r2SCAN+rVV10 gives a surface Si atom (bonded to 3 Si, and to N of the adsorbate; 0.4 Å below the adsorbate-free surface's top heavy atom; one of 2 alike) beside intact adsorbed ZrCp(NMe2)3 on unpassivated silicon (100) in the p(2×2) tilted-dimer structure (at a coverage of 0.85/nm²) (remark: partly dissociated, with a bond stretched by over 18%) a shortest Si–Si bond of 2.34 angstrom, a largest bond length d(Si–Si) of 2.37 angstrom and a bond length between surface Si and adsorbate N of 1.87 angstrom.